DFT results

CuFeSb [P4/nmm]; r²SCAN; lowest ω_opt(Γ) (< 0 if imaginary) 83.58 cm-1
Nb8Tl [I4/mmm]; PET-OMAD-S (machine-learned potential); lowest ω_opt(Γ) (< 0 if imaginary) 64.03 cm-1
Mg4CdZnS6 [P2/m]; r²SCAN+D4; lowest ω_opt(Γ) (< 0 if imaginary) 66.88 cm-1; ε_∞ (isotropic average) 5.743; mean long-wavelength refractive index 2.397
cubic PuRh3 [Pm-3m, cubic], under biaxial strain of +3.6% in the (111) plane; PBEsol; lowest ω_opt(Γ) (< 0 if imaginary) 59.27 cm-1
rhombohedral Sc4Ir2Mg [R-3m, rhombohedral]; PET-OMAD-S (machine-learned potential); lowest ω_opt(Γ) (< 0 if imaginary) 79.60 cm-1
tetragonal ordered MnFe2Si0.5Ge0.5 [P4/mmm, tetragonal]; PBEsol; lowest ω_opt(Γ) (< 0 if imaginary) 157.0 cm-1
trigonal La2CI2 [P-3m1, trigonal]; BEEF-vdW; lowest ω_opt(Γ) (< 0 if imaginary) -119.6 cm-1
hexagonal W2Fe3P [P6_3/mmc, hexagonal]; PET-OMat-S (machine-learned potential); lowest ω_opt(Γ) (< 0 if imaginary) 79.93 cm-1
LuMoN2 [R-3m]; PET-OMAD-S (machine-learned potential); lowest ω_opt(Γ) (< 0 if imaginary) 135.9 cm-1
monoclinic Mg2PbZnSe4 [Pm, monoclinic]; PET-OMAD-S (machine-learned potential); lowest ω_opt(Γ) (< 0 if imaginary) 23.96 cm-1
rhombohedral Mo2SnC [R3m, rhombohedral]; PET-OMAD-S (machine-learned potential); lowest ω_opt(Γ) (< 0 if imaginary) 94.25 cm-1
tetragonal La3RhS2 [I4/mmm, tetragonal]; PBEsol; lowest ω_opt(Γ) (< 0 if imaginary) 64.13 cm-1
cubic TaRuFeTl [F-43m, cubic]; N12; lowest ω_opt(Γ) (< 0 if imaginary) 130.8 cm-1
tetragonal CaMgSn2P4 [I-4, tetragonal]; PET-MAD-S 1.6+D3(BJ) (machine-learned potential); lowest ω_opt(Γ) (< 0 if imaginary) 89.64 cm-1
tetragonal Cs3H2F [I4/mmm, tetragonal]; PET-MAD-S 1.6 (machine-learned potential); lowest ω_opt(Γ) (< 0 if imaginary) 28.49 cm-1
monoclinic ordered LuSc1.5Ga0.5N3 [Pm, monoclinic]; PET-OMAD-S (machine-learned potential); lowest ω_opt(Γ) (< 0 if imaginary) 79.31 cm-1